Si atom hopping along the Si(III)–O–Si(IV) linkage at the interface between Si(110) and SiO$_{2}$ (structure D, +4.0% strain, crossing 3 with a 125° Si–O–Si angle) | PET-MAD (a learned potential) | energy change in the hop 0.488 eV | migration barrier 1.37 eV